Computed values

DFT (PBEsol) gives the band of the wag of NH2 bonded to two Si (mixed with the twist of NH2 bonded to two Si; one mode per cell) at the reacting site after the step N-H* + MoCl5 → N-MoCl4* + HCl on β-Si3N4(0001) with NH2 and NH coverages of 6.0 and 6.0 nm⁻² (in-plane cell area of 1.5 nm²) (remark: not checked against measurements; other bonds also changed, which the equation doesn't show; the product may have lower forms) an infrared intensity (per cell, field normal to the surface) of 15 km/mol.

r²SCAN+rVV10 predicts that a Pca2_1 HfO2 (101) slab in vacuum (8 cation layers) (polar c axis, coverage of 3 HCl per 36 Å² on each face) (remark: not checked against measurements; it may have no barrier to the lower form; only metastable) has a mean bond length of Cl bound to 1 cation (at the polarization's positive face) of 2.39 Å, a mean Bader charge of Cl bound to 1 cation (at the polarization's positive face) of -0.63 e, a mean bond length of Cl bound to 3 cations (at the polarization's positive face) of 2.73 Å, a mean Bader charge of Cl bound to 3 cations (at the polarization's positive face) of -0.68 e, a mean bond length of O bound to 3 cations (at the polarization's positive face) of 2.12 Å and a mean Bader charge of O bound to 3 cations (at the polarization's positive face) of -1.30 e.

HISS gives an O vacancy with added H near the interface of SiO2 on the polar faces of 4H-SiC (model 3) (d = 0.8 Å into a-SiO2 from interface 1, 4H-SiC(0001) Si face / a-SiO2) (remark: one site in one model; its depth differs with its charge; not checked against measurements) a binding energy (positive if bound) relative to a free H atom (charge 0 before and after) of 1.39 eV and a binding energy (positive if bound) relative to a free H atom (Fermi level at the CBM of 4H-SiC) of 1.72 eV.

r2SCAN meta-GGA predicts that interstitial H near the interface of SiO2 on Si(111) (3.4 Å into the amorphous SiO2 from interface 1, bonded to 1 O at charge +1, bonded to 1 Si at charge -1) (remark: one site in one model; one charge is only metastable; includes a wider rearrangement of the stack; its rebonding leaves an atom further out short of a bond; the same calculation in HSE06 missed its lab check) has a transition level above valence band of Si (+1/-1) of 0.77 eV.

r²SCAN on HSE06 geometries gives a Si dopant on an Al site neighboring an O dopant on a N site in wurtzite AlN (charge -1, spin 1/2, about Cs symmetry, nucleus: N with 4 Al at 1.88 to 1.90 Å, 3.62 Å from the atom with the most spin, mean of 2 alike) a quadrupole coupling eQVzz/h of ¹⁴N of -0.21 MHz and a net spin on the atom (in its Voronoi cell) of 0.035 electrons.

r²SCAN on PBEsol geometries predicts that amorphous Ta36Al24C40 (melt-quenched) (remark: some light atoms bonded to each other; a learned potential made the glass) has a density of states at the Fermi level of 0.31 states/(eV atom).

RPBE//rev-vdW-DF2 gives the reaction HCOOH* → HCO* + OH* on Ru(0001) precovered with 1.9 chd per nm² (1.59 nm² cell, chd: 1,3-cyclohexadiene) (remark: an adsorbed state may be short-lived) a reverse activation barrier from the separately adsorbed products of 0.84 eV.

r²SCAN molecular dynamics gives one impact of a neutral 15 eV Ar atom on amorphous SiO2 with 4.1 Si-CH3 per nm² (incident along the normal, aimed at a point 0.1 Å from the highest Si atom, on a line that passes 1.28 Å from H 1.7 Å above the top and 1.40 Å from C 0.8 Å above the top, slab at 0 K, at the moment of the greatest force on the projectile) (remark: the total energy wasn't well conserved; one trajectory, not a mean; a learned potential made the glass) a kinetic energy of the projectile of 2.28 eV.